{"formula": "a-InGaZnO4 (cooling rate 3 K/ps)", "case": "O atom (of a hydroxyl; neighbours Zn at 1.96 Å (which has 4 O), In at 2.17 Å (6 O); H at 0.983 Å; 0.98 Å from the defect) at interstitial H (charge +1; as a hydroxyl; nearest metals Zn at 2.3 Å, Ga at 2.4 Å, In at 2.5 Å, In at 2.8 Å and Zn at 3.0 Å), 1 eV broadening, energy scale calibrated to ZnO's measured peak", "xc": "r2SCAN with half a core hole", "remark": "such values missed their lab check; a learned potential made the glass; includes a lasting rearrangement of the glass", "rising-edge energy at 0.25 Mb in the O K-edge absorption spectrum [eV]": 533.41, "center of mass of the O K-edge XAS spectrum between 528 and 548 eV [eV]": 539.68, "location of the 1st of 2 maxima in the O K-edge absorption cross-section [eV]": 535.8, "energy of the 2nd of 2 maxima in the oxygen K-edge X-ray absorption spectrum [eV]": 539.3}